Computed values

## orthorhombic ordered Cd0.6Zn0.4Se0.4Te0.6 (space group Imm2), (100)-oriented surface, 6.5 Å slab
PBEsol+D3(BJ) results
computed lowest direct bandgap: 1.230 eV